DFT results

DFT-HSE06 predicts that CdMg2As2 (space group No. 156) has a computed VBM–CBM gap of 0.97 eV.